Computed values

Q: What does an optimally tuned hybrid (PBE-based) give for YInTe3 (space group Ama2)?
A: The tuned short-range Hartree–Fock exchange fraction is 36.7 % and the spread of the Wannier function used for tuning is 3.16 Å².

Q: What does r2SCAN give for TiPt3Cu2 (space group Cmmm)?
A: The current spin polarization P (majority minus minority) is 0.00 %, the smallest unscreened plasma frequency for any polarisation direction is 4.02 eV, the intraband plasma frequency maximised over crystal directions is 4.76 eV, the electron mean free path–resistivity product λρ_0 is 13.9 10⁻¹⁶ Ω m², the minimum ρλ over the transport axes is 12.6 10⁻¹⁶ Ω m² and the highest ρλ among the transport axes is 17.0 10⁻¹⁶ Ω m².

Task: estimate the r²SCAN, against HSE06's band edges result for V on Zr's site in monoclinic ZrO2 (space group P21/c).
Answer: donor ionisation energy (EC − ED) 3.08 eV, depth of the deepest vanadium defect level 2.45 eV and acceptor transition level relative to the valence band maximum 2.75 eV

Task: estimate the r²SCAN+rVV10 result for MgScAlO4 (space group P21/m).
Answer: volume 11 Å³/atom

Q: What does r2SCAN give for MgCd2S3 (space group Cmc21)?
A: The ρ is 3.91 g/cm3, the formation energy ΔEcp relative to the most competing phases is 8 meV atom⁻¹ and the cohesive energy per atom is 3.21 eV atom⁻¹.

Q: What does r²SCAN, without spin-orbit coupling, at 300 K give for BiIn8Ga16Al7O48 (space group C2)?
A: The DOS effective mass of electrons mde is 0.38 m₀ and the density of states effective mass of holes mdh is 7.51 m₀.

Q: What does r2SCAN give for Zr2In2N (space group P-3m1)?
A: The net magnetization is 0.0 μB/atom.

Q: What does r²SCAN+rVV10 give for a (0001)-oriented surface of MnSb2Se4 (space group R-3m)?
A: The surface energy per unit area is 0.1 J/m^2.